Computed values

- NiAuCu2Sn8 (space group I4/mmm): r²SCAN+rVV10 formation energy per atom -0.01 eV/atom
- orthorhombic YBi₃O₄Se₂ (space group Amm2), biaxial ε∥ = +1%, (001) plane: DFT-PBEsol strain energy 2.311 meV per atom, average of the two in-plane principal stresses (tension taken as positive) 2.038 GPa
- GaAl4As5 (space group R3m): PET-OMAD-S+D3(BJ) (machine-learned potential) polycrystalline shear modulus in the Voigt-Reuss-Hill approximation 36.77 GPa, modulus of elasticity (Hill average) 94.21 GPa, VRH Poisson's ratio 0.281, hardness (Vickers, empirical estimate) 5.552 GPa, longitudinal sound velocity vl (polycrystalline) 5.407 km/s, speed of sound (shear waves, polycrystal) 2.984 km/s
- rhombohedral elemental phosphorus (space group R3̄m), at a pressure of 6 GPa: TASK theoretical minimum direct band gap 1.357 eV [expt.: P (black phosphorus, Cmce) at ambient pressure: band gap 0.3 eV (bulk)]
- rhombohedral Ti₂PtN (space group R3̄m): PET-OMat-S (machine-learned potential) lowest zone-center optical phonon frequency (negative if imaginary) 92.45 cm⁻¹
- tetragonal WGeSi (space group I4mm): DFT-PBEsol bulk modulus B0 211 GPa
- tetragonal MgPt₂In (space group I4/mmm), biaxial ε∥ = -1.5%, (001) plane: DFT-PBEsol (remark: without LO-TO splitting) maximum zone-center phonon frequency (no LO-TO splitting) 299 cm⁻¹
- hexagonal KBC (space group P6₃/mmc): r²SCAN+D3(BJ) theoretical minimum direct band gap 1.150 eV